BiHgNaBr3Cl3 (P1)
functional: MACE-MPA-0 (machine-learned potential)
enthalpy of formation: -1.1 eV/atom

GaCuYCa (F-43m)
functional: HSEsol
remark: without LO-TO splitting
highest Γ-point phonon frequency: 209 cm⁻¹

silicon monoarsenide (SiAs) (I4mm), on the lattice of GeAs
functional: r²SCAN
room-temperature resistivity: 12 μΩ·cm

CdBeGe2Sb4 (I-4)
functional: AK13
harmonic mean of the directional hole effective masses: 0.091 m_e

GaPtNb (F-43m)
functional: PBEsol on HSE06 bands + SOC
orientation-averaged electron mobility at 300 K: 1406 cm²/(V s)
electron mobility along the stress direction at 300 K: 1406 cm²/(V s)
average electron mobility perpendicular to the stress at 300 K: 1406 cm²/(V s)
isotropically averaged hole mobility (T = 300 K): 958.5 cm²/(V s)
300 K mobility of holes in the loading direction: 958.5 cm²/(V s)
300 K mobility of holes averaged over directions perpendicular to the stress: 958.5 cm²/(V s)

niobium monoboride (NbB) (Pnma)
functional: r²SCAN
Debye temperature from elastic constants: 769.3 K
expt.: NbB (Cmcm): Debye temperature 566 K (0 K)

titania (TiO2) (Pa-3), on the lattice of GeO2
functional: r²SCAN
computed band gap: 1.9 eV
expt.: unstrained TiO2 (phase not stated): band gap 3.0 eV (298 K)

Zr3Mg2SrN6 (C2/m)
functional: LDA
harmonic mean of the directional hole effective masses: 0.445 m_e
formation energy referenced to the R-3m phases of SrZrN2 and MgZrN2: 89.92 meV per atom

In2TiY2 (Immm)
functional: GGA-PBEsol
lowest q = 0 optical phonon frequency ν_opt (minus sign if imaginary): 60.13 cm⁻¹

Nb3TaC2As2 (P3m1)
functional: HSE12+SOC
volume: 14 Å3/atom

Sn3S3Se2Te (R3)
functional: optB88-vdW
harmonic mean of the directional hole effective masses: 0.576 m_e

ZnBeSe2 (Pmn2_1)
functional: r²SCAN
cell parameter a: 3.819 angstrom
b-axis lattice constant: 7.681 angstrom
c lattice constant: 5.410 angstrom
D_calc: 4.862 g/cm3
mean NN distance: 2.282 angstrom
minimum pair distance r_min around Zn sites: 2.423 angstrom

CH5NO2 (Pc), at 1 GPa
functional: rVV10
computed band gap: 4.3 eV

wurtzite gallium(III) nitride (P6_3mc)
functional: PBEsol on HSE06 bands + SOC
orientation-averaged electron mobility at 300 K: 1764 cm²/(V s)
mobility of electrons within the basal plane at T = 300 K: 1815 cm²/(V s)
μ_n (∥ c, T = 300 K): 1663 cm²/(V s)
electron mobility along the stress direction at 300 K: 1815 cm²/(V s)
average electron mobility perpendicular to the stress at 300 K: 1739 cm²/(V s)
isotropically averaged hole mobility (T = 300 K): 62.24 cm²/(V s)
expt.: electron mobility 900 cm²/(V s) (2H, 300 K, donor density 1e16 cm-3), electron mobility 1000 cm²/(V s) (wurtzite), electron mobility 1250 cm²/(V s) (wurtzite), hole mobility 30 cm²/(V s) (wurtzite)

Sn2BaF6 (Immm)
functional: GGA-PBEsol
lowest q = 0 optical phonon frequency ν_opt (minus sign if imaginary): -77.94 cm⁻¹
one-third of the trace of the high-frequency dielectric tensor: 3.315
isotropically averaged refractive index n(λ → ∞): 1.821

SnPd2Au (P3m1)
functional: PBEsol+DMFT
largest persistent d-electron local moment in the paramagnet: 0.016 Bohr magnetons
maximum short-time (τ = 0) d-shell moment: 0.641 Bohr magnetons
quasiparticle mass enhancement 1/Z: 1.029

SrCaO2 (R-3m)
functional: GGA-PBEsol
average electron effective mass: 0.52 m_e

ZnHgSe2 (Pmc2_1)
functional: HLE17
computed band gap: 0.8 eV

Pd5MgAs (P4/mmm)
functional: r²SCAN-L
mean density of states in a window of roughly ±0.2 eV centred on E_F: 0.347 states/eV per atom

Pb4ZnS2Te3 (R3m)
functional: r²SCAN+D3(BJ)
remark: doubtful: it includes the strain energy of another functional's geometry
enthalpy of formation: -0.4 eV/atom

Zn2MgTe3 (C222_1)
functional: PET-OMat-S (machine-learned potential)
average lattice thermal conductivity at 300 K: 9.982 W m⁻¹ K⁻¹
average lattice thermal conductivity of the isotopically pure crystal at 300 K: 10.25 W m⁻¹ K⁻¹

WTiHf (Imma)
functional: PET-OMat-S (machine-learned potential)
lowest q = 0 optical phonon frequency ν_opt (minus sign if imaginary): 84.98 cm⁻¹

Zn3CdTe4 (R3m), +1.5% uniaxial strain along [11-20]
functional: HSE
computed lowest direct band-gap energy E_dir: 1.875 eV

Be4Te3O (P-43m)
functional: SCAN+rVV10
enthalpy of formation: -0.7 eV/atom

Nb2Ta2AsN3 (Pmm2)
functional: GGA-PBEsol
remark: without LO-TO splitting
highest Γ-point phonon frequency: 544 cm⁻¹

Ca4AsS2Cl (I4/mmm)
functional: vdW-DF
volume: 26 Å3/atom

CdBeGeSO3 (P1)
functional: SCAN0
remark: doubtful: the cell and its end members may not have kept one structure
formation energy referenced to the I-4 phases of BeCdGeO4 and BeCdGeS4: 7.002 meV per atom

SnHfO4 (I4_1/amd)
functional: GW (G0W0@HSE06)
computed band gap: 4.8 eV

NiTiAs (P6_3/mmc), on the lattice of HfNiAs
functional: HSE12s
mean density of states in a window of roughly ±0.2 eV centred on E_F: 0.481 states/eV per atom
spin polarization ratio near the Fermi energy: 14.38 %
max. atomic spin moment m_s: 0.094 Bohr magnetons

SnIn2ZnN4 (I-4)
functional: PET-OMAD-S (machine-learned potential)
second-order elastic constant C44: 81.63 GPa
Hill-averaged Poisson ratio: 0.318
polycrystalline P-wave velocity: 5.598 km/s
shear sound speed (polycrystalline): 2.895 km/s
Debye temperature from elastic constants: 396.1 K

MgPbSn4Se6 (P2/m), +1.2% shear strain between [001] and [010]
functional: SevenNet-l3i5 (machine-learned potential)
energy relative to the unstrained structure: 0.373 meV per atom
shear stress: 0.366 GPa

SnHgAg2S2TeSe (Cm)
functional: MACE-MPA-0+D3(BJ) (machine-learned potential)
bulk modulus: 37 GPa